Crystal; Symmetry; Case; Method; Remark; Λph at 50% cumulative κph [nm]
GaInZnO4; No. 160; As_{In} defect, ordered host, 1×10²⁰ defects per cm³ in charge state +2, at 300 K, within the RTA, excluding free-carrier scattering; r2SCAN + T-matrix and Boltzmann transport; "this method missed its lab check on dopants that give free carriers; the defect's scattering is probably a little low; the real, disordered material conducts heat much less well"; 200